{"compound": "Rb2AgNbS4", "space_group": "Fddd, no. 70", "method": "r2SCAN+rVV10 with HSE06 band edges", "remark": "only lower bounds", "p-type Fermi-level pinning energy relative to the valence band maximum [eV]": 0.50, "n-type doping limit below the CBM [eV]": 0.81}
{"compound": "CuGaSiSe4(100) slab", "space_group": "I-4, no. 82", "system": "outermost layer a half-occupied layer of Se, subsurface CuGaSi, from the bulk band edges", "method": "HSE", "E_vac − E_CBM [eV]": 3.99}
{"compound": "BaInGaF6", "space_group": "P3m1, no. 156", "system": "Si on the Ga site, in the growth regime where the defect forms most readily", "method": "r2SCAN with HSE06 band edges", "energy of formation for net charge +1 with the electron chemical potential at the VBM [eV]": -1.30, "energy of formation for net charge 0 with the electron chemical potential at the VBM [eV]": 2.59, "energy of formation for net charge -1 with the electron chemical potential at the VBM [eV]": 6.59}
{"compound": "NaPbB5O9", "space_group": "P21/c", "system": "Na vacancy", "method": "r2SCAN with HSE06 band edges", "remark": "further charges may be stable", "unpaired-spin count for q = 0": 1, "unpaired-spin count for q = -1": 0.00}